DFT results

a-In-Ga-O (cation ratio In:Ga = 1:5), O atom (neighbours Ga at 1.88 Å (which has 4 O), Ga at 1.90 Å (5 O), Ga at 1.91 Å (5 O)), non-defective cell, melt-quench realization 8 by LAK ΔSCF on r2SCAN geometries (remark: not checked against measurements; a learned potential made the glass) → O 1s chemical shift in binding energy, referenced to the average of all O sites in the defect-free film 0.58 eV
bare GaAs(110), O atom (bonded to C, and to Ga of the surface) of intact adsorbed hexafluoroacetylacetone (enol), coverage 0.74 per nm² by PBEsol ΔSCF on r2SCAN+rVV10 geometries (remark: not checked against measurements) → O 1s CLBE shift referenced to the O bonded to C in the free Hhfac molecule -2.73 eV
m-hafnium dioxide, complex of a Ba atom occupying a Hf lattice site and an Al atom occupying a Hf lattice site (BaHf–AlHf), charge -3, atom: O with 1 Al at 1.78 Å, 1 Hf at 2.01 Å and 1 Ba at 2.43 Å, 1.8 Å from the defect by PBEsol ΔSCF on r2SCAN geometries (remark: such values missed their lab check) → ΔEB(O 1s) relative to the same site in the perfect lattice -1.49 eV, ΔEB(O 1s) relative to the perfect-crystal O site average -1.73 eV
amorphous indium gallium zinc oxide with an atomic ratio of In:Ga:Zn = 1:3:2, O atom (of a hydroxyl; neighbours Zn at 1.95 Å (which has 5 O), In at 2.10 Å (6 O); H at 0.983 Å; 0.98 Å from the defect) at interstitial H (charge +1; as a hydroxyl; nearest metals Zn at 2.3 Å, In at 2.6 Å, Ga at 2.8 Å, Zn at 2.9 Å and Ga at 2.9 Å) by HSE06 ΔSCF on r2SCAN geometries (remark: a learned potential made the glass; includes a lasting rearrangement of the glass; without the cell's charged background, about 0.2 eV higher per unit of positive charge) → O 1s chemical shift in binding energy, referenced to the average of all O sites in the defect-free film 0.58 eV